Simulation summary

Within RPBE, a thin film exposing the (10-10) face of Sr (about 7 Å thick, with Ba for the outermost Sr) is found to have a computed bandgap energy of 0.00 eV.
tetragonal SiS2 (I-42d, no. 122) was studied in PBE+D3(BJ), where its computed bandgap energy equals 3.26 eV.